crystal, symmetry, case, method, remark, result
SrPtO3, Imma, -2% biaxial strain in the (100) plane, MACE-MPA-0 (machine-learned potential), -, "energy relative to the unstrained cell 8.430 meV/atom; mean in-plane stress, positive in tension -5.210 GPa"
ZnCdAt₄, P222₁, +3.6% shear strain between [010] and [001], LDA, doubtful: it relaxed to a cell whose proportions differ from the given one's by over 8%, energy relative to the unstrained cell 1.743 meV/atom; shear stress 0.391 GPa
AuC₂N₃, Cmcm, -1.2% biaxial strain in the (001) plane, r2SCAN+D3(BJ), -, "energy relative to the unstrained cell 0.512 meV/atom; mean in-plane stress, positive in tension -0.511 GPa"
zinc-blende ZnS, F4̄3m, -2% uniaxial strain along [001], PBEsol, -, "energy relative to the unstrained cell 1.452 meV/atom; uniaxial stress, positive in tension -1.111 GPa"